Simulation summary

1. Ga1 O3 Sc1 (Pcca, no. 54): DFT-PBEsol transverse speed of sound in a polycrystal 3.572 km/s, elastic Debye temperature 525.4 K
2. Ge1 Nb4 Ni4 Si3 (I4mm, no. 107): MACE-MPA-0 (machine-learned potential) transverse speed of sound in a polycrystal 3.449 km/s, elastic Debye temperature 476.6 K
3. MnFe2Co3 (P4/mmm): HISS transverse speed of sound in a polycrystal 3.985 km/s, elastic Debye temperature 567.1 K
4. In2 La1 Nd1 O2 (Imma, no. 74): SevenNet-0 (machine-learned potential) transverse speed of sound in a polycrystal 1.577 km/s, elastic Debye temperature 185.6 K